First-principles data

W<sub>6</sub>ThSe<sub>6</sub>S<sub>2</sub> [R-3, rhombohedral] was studied in r²SCAN+rVV10, where its volume equals 20.0 Å³/atom.
AlCuRb<sub>2</sub>As<sub>2</sub> [Ibam, orthorhombic] was studied in r²SCAN+rVV10, where its volume equals 24.9 Å³/atom.
Within r2SCAN, FeYSi [Pnma, orthorhombic] is found to have a volume of 18.0 Å³/atom.
Within r²SCAN+rVV10, Ti<sub>3</sub>Hf<sub>4</sub>Cs<sub>2</sub>C<sub>14</sub>Te<sub>6</sub>Se<sub>6</sub> [P3, trigonal] is found to have a volume of 22.9 Å³/atom.
Within r2SCAN, SrNdAlGeO6 [R3] is found to have a volume of 10.8 Å³/atom.
BiCs<sub>20</sub>As<sub>3</sub>S<sub>16</sub>F<sub>8</sub> [Amm2, orthorhombic] was studied in HSEsol, where its volume equals 35.8 Å³/atom.
Within r2SCAN, FeCo5Ga4 [P4/mmm] is found to have a volume of 11.6 Å³/atom.
Within r2SCAN, AlKSi<sub>2</sub>P<sub>4</sub> [I-4m2, tetragonal] is found to have a volume of 21.1 Å³/atom.